DFT results

Formula  System  Functional  Shortest nonbonded O···H distance between adsorbate O and surface H [Å]
adsorbed Mo(CO)6 on alpha-cristobalite SiO2(101), 4.9 single SiOH/nm²  coverage 0.61 per nm², intact  r²SCAN+rVV10  2.50